## LiBN2H6 [No. 5]
hybrid DFT (HSE06) results
calculated minimum vertical gap between the valence and conduction bands: 5.56 eV
D_calc: 1.01 g/cc
formation energy ΔEcp relative to the most competing phases: 43 meV per atom